First-principles data

[r2SCAN+U] LaCoO3 in I4/mcm: ρ = 7.42 g/cm³ [measured: LaCoO3 (R-3c): density = 7280 kg/m³, or 7.28 g/cm³ (298 K, theoretical density from lattice constants)]
[HSEsol] Nb2O3(CO3)2 in C2/m: enthalpy of formation = -2.15 eV per atom
[r2SCAN+rVV10] Ag2SbY5(1 1 4) surface in I4/mcm: surface energy = 1.23 J/m²
[r2SCAN meta-GGA] AgCaPd6 in P4/mmm: net magnetization = 0.00 μB per atom
[r2SCAN+rVV10] O2RbY in R-3m: enthalpy of formation = -3.02 eV per atom
[HSE06 hybrid DFT] O9Sb2SrTa2 in R32: calculated min. direct gap = 4.46 eV, calculated Eg^SOC = 4.10 eV
[HSE06 hybrid DFT] ordered Mg0.5Zn0.5O in Fd-3m: cell volume per atom = 9.5 Å³/atom
[r2SCAN meta-GGA] CaS2Sc in R-3m: cell volume per atom = 19.9 Å³/atom